cinnabar-type HgSe (space group P3<sub>1</sub>21)
functional: HSEsol
theoretical band gap: 1.32 eV
measured: HgSe (F-43m): band gap = 0.0 eV (zero-gap material)

NaBiTeSe (space group F-43m)
functional: HSE06
theoretical band gap: 1.83 eV

rhombohedral BaTiO3 (space group R3m)
functional: r²SCAN
hydrostatic piezoelectric coefficient: 23.5 pC/N
least principal strain coefficient in a field along the polar axis: 5.3 pC/N
largest piezoelectric shear coefficient: 329.9 pC/N
largest coupling of a shear thickness vibration: 78.5 %

ordered Rb<sub>0.75</sub>K<sub>0.25</sub>BaTiNbO<sub>6</sub> (space group R3m)
functional: PBEsol
net magnetic moment: 0.00 μB per atom

LaMgPt (space group P-62m), (11-20)-oriented surface
functional: r²SCAN
surface energy: 0.92 J/m²

CaNiCo<sub>2</sub>O<sub>6</sub> (space group Cmcm)
functional: r²SCAN
volume: 11.0 Å³ per atom

TcAlGe (space group I4mm), (103)-oriented surface
functional: r²SCAN
remark: may be polar
surface energy: 2.15 J/m²

9R-BaMnO<sub>3</sub> (space group R-3m)
functional: r²SCAN+U
mean linear thermal expansion at 300 K in the full quasi-harmonic approximation by r2SCAN+U: 11.6 10⁻⁶/K
share of the positive part of the expansion at 300 K that modes with a negative Grüneisen parameter cancel, by r2SCAN+U: 0.00 %